First-principles data

crystal; system; method; remark; ⁶³Cu isotropic hyperfine constant [MHz]; dipolar ⁶³Cu hyperfine coupling A_dip (A∥ = A_iso + 2A_dip) [MHz]
monoclinic hafnium oxide; Cuᵢ–Sc_Hf, charge -1, spin 1/2, about C1 symmetry, nucleus: Cu with 3 O at 1.94 to 2.27 Å, 1 Sc at 2.58 Å and 3 Hf at 2.58 to 2.75 Å, part of the defect and with the most spin; DD-PBE0 on HSE06 geometries; "transition-metal guests' couplings missed their lab check; this charge is never the stable one"; 1939; 45.1